DFT results

tetragonal AgCuAl2S4(001) surface (space group I-42m), outermost layer Ag (out of AgCu), subsurface 2 S, from the bulk band edges by HSE06 → conduction band minimum below the vacuum level 2.5 eV
CaAl2O4 (space group P21/m), (001) surface, ending in Ca over 2 O, from the bulk band edges by HSE06 → conduction band minimum below the vacuum level -3.2 eV
tetragonal NaAgF4(112) surface (space group I4/mcm), outermost layer F, subsurface 2 F, from the bulk band edges by HSE06 → conduction band minimum below the vacuum level 6.9 eV
Hg2Cd2ZnTe5 (space group I-4m2), (001) surface, ending in half a plane of Hg over Te and Hg, from the bulk band edges by HSE06 → conduction band minimum below the vacuum level 4.3 eV
orthorhombic FeSbO4(010) surface (space group Cmmm), outermost layer O, subsurface FeSbO2, from the bulk band edges by HSE06 → conduction band minimum below the vacuum level 5.6 eV
double perovskite Ba2MgTeO6(111) surface, outermost layer a half layer of Mg, subsurface BaO3, from the bulk band edges by HSE06 → conduction band minimum below the vacuum level 1.1 eV
Tl2Cu(SeO4)2·6H2O Tutton's salt(010) surface, outermost layer O, subsurface H, from the bulk band edges by r2SCAN → conduction band minimum below the vacuum level 4.6 eV
rhombohedral YAg3Te3(2-1-16) surface (space group R-3), outermost layer Ag2Te2, subsurface AgTe, from the bulk band edges by HSE06 → conduction band minimum below the vacuum level 3.5 eV